Calculated properties

When Ti3GeC2 (P6_3/mmc) (face: (0 0 1), rich: C) is calculated with r²SCAN, the E_surf of the energetically preferred (001) termination in the C-rich limit is 1.91 J/m2 and the (001) work function (most stable termination, C-rich limit) is 5.55 eV. We ran GGA-PBEsol on Ti3Ta2C4 (C2/m) (face: (0 0 1), rich: C) and found that its E_surf of the energetically preferred (001) termination in the C-rich limit is 2.38 J/m2 and its (001) work function (most stable termination, C-rich limit) is 3.27 eV. When Ta2Mo2C3 (R-3m) (face: (0 0 1), rich: C) is calculated with r²SCAN, the E_surf of the energetically preferred (001) termination in the C-rich limit is 2.47 J/m2 and the (001) work function (most stable termination, C-rich limit) is 4.58 eV.